{"compound": "rhombohedral Ga2S2Te", "space_group": "R3m, #160", "method": "rev-vdW-DF2", "formation energy per atom [eV/atom]": -0.44}